Calculated properties

Calculations on the reaction MoH2Cp2* → MoH2(Cp)* + (Cp)* on Mo(110) precovered with 11.4 H per nm² (slab cell with a surface area of 1.75 nm²) with rev-vdW-DF2 (remark: this method missed its lab check on clean surfaces' barriers; the clean surface was searched harder than the layer; the clean surface's value is doubtful) yield a ΔΔE_TS (covered − clean, each vs. gas phase) of 0.92 eV. With r2SCAN+rVV10//rev-vdW-DF2, we obtain for the dissociation of Ru(acac)3* into Ru(acac)2* and acac* on Ru(0001) with 5.0 preadsorbed H atoms per nm² (1.59 nm² cell, acac: acetylacetonate) (remark: the same calculation in rev-vdW-DF2 missed its lab check on clean surfaces' barriers; the search may have missed a lower arrangement of the layer; DFT didn't follow the whole path; the clean surface's value is doubtful) a ΔΔE_TS (covered − clean, each vs. gas phase) of 0.19 eV.